First-principles data

Compound, Space group, System, Functional, Remark, Result
fcc Ar, Fm-3m, -, rVV10, doubtful, harmonic average of the effective mass of holes over crystal directions 2.316 m0
intermetallic La4Pd3Rh, "P-1, no. 2", "P1 ordered phase, 50% dissimilar pairs", DFT-r2SCAN, -, density 8.075 g/cc; mean nearest-neighbour (NN) spacing 2.968 Å; lattice constant a 7.458 Å; cell parameter along the b axis 7.473 Å; lattice parameter c 7.954 Å
BaVNiP2, I-4m2, -, DFT-HSE06, doubtful: it includes the strain energy of another functional's geometry, ΔE_f -1.05 eV per atom
Te3As4, "R-3m, no. 166", "(0001) biaxial strain, ε_∥ = +2.4%, ε_⊥ = 0", r²SCAN+D4, -, density of states within about 0.2 eV of the Fermi energy 0.065 states/eV per atom
TiSiSe, "P4/nmm, no. 129", -, DFT-PBEsol, -, density 5.441 g/cc; mean nearest-neighbour (NN) spacing 2.570 Å; lattice constant a 3.468 Å; lattice parameter c 7.865 Å; average of the 8 shortest interatomic distances from the Si site 2.554 Å
BeSe (beryllium selenide), "P6_3/mmc, no. 194", -, DFT-HSE06, -, atomic volume 14.6 Å^3/atom
C10H6B2F4N4, "C2/m, no. 12", under 6 GPa pressure, HSE06+D3(BJ), without LO-TO splitting, maximum zone-center phonon frequency (no LO-TO splitting) 3548 cm-1
In5N3As2, "C2, no. 5", -, PET-OMat-S (machine-learned potential), without LO-TO splitting, maximum zone-center phonon frequency (no LO-TO splitting) 477 cm-1
FeB2 (iron boride), "P6/mmm, no. 191", with the lattice vectors of AlB2, vdW-DF2, -, total magnetic moment per atom 0.93 μ_B/atom
Ge7C, "Pm, no. 6", -, SevenNet-0 (machine-learned potential), doubtful: it relaxed to a cell whose proportions differ from the given one's by over 8%; without LO-TO splitting, maximum zone-center phonon frequency (no LO-TO splitting) 544 cm-1
Ba2Fe2OSe2F2, "I4/mmm, no. 139", -, DFT-r2SCAN, -, computed VBM–CBM gap 0.00 eV
BaMnCO3F2, P63/m, spins alternating (0001) planes, DFT-HSE06, -, total magnetic moment per atom 0.00 μ_B/atom